Simulation summary

An O atom (bonded to 1 In, 2 Ga and 1 Zn; 2.94 Å from the defect) at interstitial H (charge +1; as a hydroxyl; nearest metals Ga at 2.4 Å, Ga at 2.4 Å, Zn at 2.4 Å, Ga at 2.8 Å and Zn at 3.1 Å) in amorphous indium gallium zinc oxide with an atomic ratio of In:Ga:Zn = 1:4:1 was studied in LAK on r²SCAN geometries (remark: such values missed their lab check; a learned potential made the glass; the sign means little, as η is near 1), where its quadrupole coupling C_Q of ¹⁷O equals 1.21 MHz.
Within LAK on r²SCAN geometries, an O atom (bonded to 1 In and 2 Ga; 3.94 Å from the defect) at interstitial H (charge -1; as H on metal; nearest metals In at 1.9 Å, In at 2.0 Å, Ga at 3.2 Å, Ga at 3.2 Å and In at 3.5 Å) in amorphous In-Ga-O with In:Ga = 1:2 (remark: such values missed their lab check; a learned potential made the glass; usually not the lowest form at this charge; includes a lasting rearrangement of the glass) is found to have a quadrupole coupling C_Q of ¹⁷O of 4.68 MHz.
Within LAK on r²SCAN geometries, an O atom (bonded to 3 Ga at 1.83 to 2.00 Å) in amorphous In-Ga-O with In:Ga = 1:1 (no defects, quench #5) (remark: such values missed their lab check; a learned potential made the glass) is found to have a quadrupole coupling C_Q of ¹⁷O of 4.82 MHz.
Within r²SCAN with semicore states, an O atom (bonded to 3 In and 1 Ga at 1.94 to 2.22 Å) in amorphous In-Ga-O with In:Ga = 3:1 (no defects, quench #5) (remark: such values missed their lab check; a learned potential made the glass) is found to have a quadrupole coupling C_Q of ¹⁷O of -1.53 MHz.
Within DFT (r2SCAN), an O atom (bonded to 4 In; 3.05 Å from the defect) at an O vacancy holding two H (charge 0; as two H on metals; the missing O was bonded to 3 In and 1 Zn; nearest metals In at 2.0 Å, In at 2.1 Å, In at 2.4 Å, Zn at 2.7 Å and In at 3.3 Å) in amorphous In-Zn-O with In:Zn = 2:1 (remark: such values missed their lab check; a learned potential made the glass) is found to have a quadrupole coupling C_Q of ¹⁷O of 2.63 MHz and a field-gradient asymmetry η of 0.54.
An O atom (bonded to 3 In; 2.90 Å from the defect) at an O vacancy holding one H (charge +1; as H on metal; the missing O was bonded to 2 In and 1 Ga; nearest metals Ga at 1.9 Å, In at 2.3 Å, In at 2.6 Å, In at 3.2 Å and In at 3.4 Å) in amorphous In-Ga oxide (In:Ga = 2:1) was studied in HSE06 on r²SCAN geometries (remark: such values missed their lab check; a learned potential made the glass), where its quadrupole coupling C_Q of ¹⁷O equals 4.43 MHz.
An O atom (bonded to 1 In and 2 Ga at 1.87 to 2.12 Å) in amorphous In-Ga-O with In:Ga = 1:5 (no defects, quench #4) was studied in LAK on r²SCAN geometries (remark: such values missed their lab check; a learned potential made the glass; the sign means little, as η is near 1), where its quadrupole coupling C_Q of ¹⁷O equals -3.35 MHz.
Within LAK on r²SCAN geometries, an O atom (bonded to 2 In and 2 Zn at 1.94 to 2.20 Å) in amorphous In-Zn oxide (In:Zn = 5:1) (defect-free, quenched sample 5) (remark: such values missed their lab check; a learned potential made the glass; the sign means little, as η is near 1) is found to have a quadrupole coupling C_Q of ¹⁷O of 1.29 MHz.
Within r²SCAN with semicore states, an O atom (bonded to 2 Ga and 1 Zn at 1.82 to 2.04 Å) in amorphous Ga-Zn-O with Ga:Zn = 5:1 (no defects, quench #7) (remark: such values missed their lab check; a learned potential made the glass) is found to have a quadrupole coupling C_Q of ¹⁷O of 6.03 MHz.
Within HSE06 on r²SCAN geometries, an O atom (bonded to 3 In and 1 Ga; 2.51 Å from the defect) at an O vacancy holding one H (charge +1; as H on metal; the missing O was bonded to 2 In, 1 Ga and 1 Zn; nearest metals Ga at 1.8 Å, Zn at 2.1 Å, In at 2.2 Å, In at 2.5 Å and In at 3.4 Å) in amorphous indium gallium zinc oxide with an atomic ratio of In:Ga:Zn = 3:2:1 (remark: such values missed their lab check; a learned potential made the glass) is found to have a quadrupole coupling C_Q of ¹⁷O of 2.85 MHz.
Within DFT (r2SCAN), an O atom (bonded to 1 In and 2 Zn; 2.90 Å from the defect) at an O vacancy (charge +2; the missing O was bonded to 4 In; nearest metals In at 1.7 Å, In at 2.5 Å, In at 2.7 Å, In at 2.7 Å and Zn at 3.5 Å) in amorphous In-Zn-O with In:Zn = 1:1 (remark: such values missed their lab check; a learned potential made the glass; the structure isn't a minimum in HSE06) is found to have a quadrupole coupling C_Q of ¹⁷O of 4.79 MHz and a field-gradient asymmetry η of 0.82.
Within DFT (r2SCAN), an O atom (bonded to 3 Ga; 3.89 Å from the defect) at interstitial H (charge -1; as a hydroxyl; nearest metals Ga at 2.4 Å, Ga at 2.5 Å, Ga at 2.7 Å, Ga at 3.3 Å and Ga at 3.3 Å) in amorphous-phase Ga2O3 (remark: such values missed their lab check; a learned potential made the glass; metals trap two of the electrons; includes a lasting rearrangement of the glass) is found to have a quadrupole coupling C_Q of ¹⁷O of 6.56 MHz and a field-gradient asymmetry η of 0.37.
Within r²SCAN with semicore states, an O atom (bonded to 2 Ga at 1.79 Å) in amorphous Ga-Zn-O with Ga:Zn = 2:1 (no defects, quench #7) (remark: such values missed their lab check; a learned potential made the glass) is found to have a quadrupole coupling C_Q of ¹⁷O of -5.17 MHz.
An O atom (bonded to 3 In; 3.56 Å from the defect) at an O vacancy (charge 0; the missing O was bonded to 2 In and 1 Ga; nearest metals Ga at 1.5 Å, In at 1.6 Å, In at 2.3 Å, In at 3.2 Å and In at 3.5 Å) in amorphous indium gallium zinc oxide with an atomic ratio of In:Ga:Zn = 10:1:1 was studied in DFT (r2SCAN) (remark: such values missed their lab check; a learned potential made the glass), where its quadrupole coupling C_Q of ¹⁷O equals 4.73 MHz and its field-gradient asymmetry η equals 0.68.
An O atom (bonded to 4 In; 1.81 Å from the defect) at an O vacancy with one H 3.7 Å away (charge -1; as H on metal; the missing O was bonded to 4 In; the metals nearest to the vacant site are Ga at 1.7 Å, In at 1.7 Å, In at 1.8 Å, In at 3.2 Å and Zn at 3.6 Å) in amorphous indium gallium zinc oxide with an atomic ratio of In:Ga:Zn = 4:1:1 was studied in LAK on r²SCAN geometries (remark: such values missed their lab check; a learned potential made the glass; it may ionize in a larger cell; metals trap two of the electrons, and in HSE06 such forms are almost never as stable as charge +1), where its quadrupole coupling C_Q of ¹⁷O equals -2.80 MHz.
Within HSE06 on r²SCAN geometries, an O atom (bonded to 2 In, 1 Ga and 1 Zn; 3.82 Å from the defect) at interstitial H (charge -1; as a hydroxyl; nearest metals Ga at 2.3 Å, Ga at 2.4 Å, In at 2.7 Å, In at 2.8 Å and In at 3.0 Å) in amorphous indium gallium zinc oxide with an atomic ratio of In:Ga:Zn = 2:3:1 (remark: such values missed their lab check; a learned potential made the glass; metals trap two of the electrons, and in HSE06 such forms are almost never as stable as charge +1; includes a lasting rearrangement of the glass) is found to have a quadrupole coupling C_Q of ¹⁷O of -3.99 MHz.
An O atom (bonded to 1 Ga and 3 Zn at 1.85 to 2.10 Å) (the highest in coupling of 3 such) in amorphous Ga-Zn oxide (Ga:Zn = 1:2) (defect-free, quenched sample 7) was studied in r²SCAN with semicore states (remark: such values missed their lab check; a learned potential made the glass), where its quadrupole coupling C_Q of ¹⁷O equals 2.86 MHz.
An O atom (bonded to 2 In and 2 Zn; 3.69 Å from the defect) at interstitial H (charge -1; as H on metal; nearest metals Zn at 1.6 Å, Zn at 1.7 Å, Zn at 2.9 Å, Zn at 3.1 Å and Zn at 3.2 Å) in amorphous indium gallium zinc oxide with an atomic ratio of In:Ga:Zn = 1:3:6 was studied in DFT (r2SCAN) (remark: such values missed their lab check; a learned potential made the glass; usually not the lowest form at this charge; includes a lasting rearrangement of the glass), where its quadrupole coupling C_Q of ¹⁷O equals -1.87 MHz and its field-gradient asymmetry η equals 0.24.
Within DFT (r2SCAN), an O atom (bonded to 1 In, 1 Ga and 2 Zn; 2.35 Å from the defect) at an O vacancy holding one H (charge -1; as H on metal; the missing O was bonded to 3 In and 1 Zn; nearest metals In at 2.0 Å, In at 2.1 Å, Zn at 2.4 Å, Zn at 3.2 Å and Zn at 3.2 Å) in amorphous indium gallium zinc oxide with an atomic ratio of In:Ga:Zn = 2:1:3 (remark: such values missed their lab check; a learned potential made the glass; it may ionize in a larger cell; metals trap two of the electrons, and in HSE06 such forms are almost never as stable as charge +1; includes a lasting rearrangement of the glass) is found to have a quadrupole coupling C_Q of ¹⁷O of -1.84 MHz and a field-gradient asymmetry η of 0.46.
Within LAK on r²SCAN geometries, an O atom (neighbours Ga at 1.85 Å (which has 4 O), Ga at 1.87 Å (4 O), Zn at 2.07 Å (5 O); 2.59 Å from the defect) at interstitial H (charge -1; as H on metal; nearest metals Zn at 1.7 Å, Zn at 1.7 Å, Ga at 2.6 Å, Ga at 3.0 Å and Zn at 3.4 Å) in amorphous Ga-Zn-O with Ga:Zn = 1:1 (remark: such values missed their lab check; a learned potential made the glass; the structure isn't a minimum in HSE06; usually not the lowest form at this charge) is found to have a quadrupole coupling C_Q of ¹⁷O of 5.36 MHz and a field-gradient asymmetry η of 0.04.
An O atom (bonded to 4 In; 3.64 Å from the defect) at an O vacancy holding two H (charge +2; as one H on metal and a hydroxyl; the missing O was bonded to 1 In and 2 Zn; nearest metals Zn at 1.9 Å, Zn at 2.0 Å, In at 2.1 Å, In at 3.3 Å and Ga at 3.4 Å) in amorphous indium gallium zinc oxide with an atomic ratio of In:Ga:Zn = 3:1:2 was studied in LAK on r²SCAN geometries (remark: such values missed their lab check; a learned potential made the glass), where its quadrupole coupling C_Q of ¹⁷O equals 2.79 MHz.
Within HSE06 on r²SCAN geometries, an O atom (bonded to 1 In and 2 Zn; 2.61 Å from the defect) at interstitial H (charge -1; as H on metal; nearest metals Zn at 1.6 Å, In at 2.2 Å, Zn at 2.4 Å, Zn at 3.1 Å and In at 3.3 Å) in amorphous In-Zn-O with In:Zn = 1:2 (remark: such values missed their lab check; a learned potential made the glass; usually not the lowest form at this charge) is found to have a quadrupole coupling C_Q of ¹⁷O of 4.06 MHz.
An O atom (bonded to 3 In and 1 Ga; 2.70 Å from the defect) at an O vacancy (charge +2; the missing O was bonded to 1 In and 2 Ga; nearest metals Ga at 1.7 Å, Ga at 2.2 Å, In at 2.3 Å, Zn at 3.1 Å and In at 3.3 Å) in amorphous indium gallium zinc oxide with an atomic ratio of In:Ga:Zn = 2:1:1 was studied in HSE06 on r²SCAN geometries (remark: such values missed their lab check; a learned potential made the glass; includes a lasting rearrangement of the glass), where its quadrupole coupling C_Q of ¹⁷O equals 4.30 MHz.
Within r²SCAN with semicore states, an O atom (bonded to 4 Zn at 1.93 to 2.00 Å) in amorphous Ga-Zn-O with Ga:Zn = 1:5 (no defects, quench #5) (remark: such values missed their lab check; a learned potential made the glass) is found to have a quadrupole coupling C_Q of ¹⁷O of -1.83 MHz.
Within r²SCAN with semicore states, an O atom (bonded to 2 In and 2 Zn at 1.98 to 2.25 Å) in amorphous indium gallium zinc oxide with an atomic ratio of In:Ga:Zn = 5:1:6 (no defects, quench #7) (remark: such values missed their lab check; a learned potential made the glass) is found to have a quadrupole coupling C_Q of ¹⁷O of -1.40 MHz.
An O atom (bonded to 4 Ga; to 3 Ga without the defect; 3.86 Å from the defect) at an O vacancy with one H 2.8 Å away (charge -1; as H on metal; the missing O was bonded to 3 In; the metals nearest to the vacant site are In at 1.9 Å, In at 2.0 Å, In at 2.5 Å, In at 3.1 Å and In at 3.2 Å) in amorphous indium gallium zinc oxide with an atomic ratio of In:Ga:Zn = 4:2:3 was studied in HSE06 on r²SCAN geometries (remark: such values missed their lab check; a learned potential made the glass; metals trap two of the electrons, and in HSE06 such forms are almost never as stable as charge +1), where its quadrupole coupling C_Q of ¹⁷O equals -3.01 MHz.
Within LAK on r²SCAN geometries, an O atom (bonded to 2 In, 1 Ga and 1 Zn; 2.67 Å from the defect) at an O vacancy with one H 4.1 Å away (charge +1; as H on metal; the missing O was bonded to 2 Ga and 1 Zn; the metals nearest to the vacant site are Zn at 2.0 Å, Ga at 2.5 Å, Ga at 3.3 Å, In at 3.6 Å and In at 3.7 Å) in low-density amorphous InGaZnO4 (4.75 g/cm³) (remark: such values missed their lab check; a learned potential made the glass; includes a lasting rearrangement of the glass) is found to have a quadrupole coupling C_Q of ¹⁷O of -3.06 MHz.
An O atom (of a hydroxyl; neighbours Zn at 1.98 Å (which has 3 O), Zn at 2.01 Å (5 O), Zn at 2.08 Å (4 O); H at 0.996 Å; 1.0 Å from the defect) at interstitial H (charge -1; as a hydroxyl; nearest metals Zn at 2.4 Å, Zn at 2.4 Å, Zn at 2.4 Å, Zn at 2.6 Å and Zn at 2.7 Å) in amorphous In-Zn-O with In:Zn = 1:5 was studied in HSE06 on r²SCAN geometries (remark: such values missed their lab check; a learned potential made the glass; metals trap two of the electrons, and in HSE06 such forms are almost never as stable as charge +1; includes a lasting rearrangement of the glass), where its quadrupole coupling C_Q of ¹⁷O equals -4.15 MHz and its field-gradient asymmetry η equals 0.68.
An O atom (bonded to 2 In and 2 Zn; 3.39 Å from the defect) at an O vacancy holding two H (charge 0; as two H on metals; the missing O was bonded to 2 In, 1 Ga and 1 Zn; nearest metals Zn at 2.1 Å, Ga at 2.1 Å, In at 2.2 Å, In at 2.3 Å and In at 3.4 Å) in amorphous indium gallium zinc oxide with an atomic ratio of In:Ga:Zn = 5:1:3 was studied in LAK on r²SCAN geometries (remark: such values missed their lab check; a learned potential made the glass), where its quadrupole coupling C_Q of ¹⁷O equals -1.95 MHz.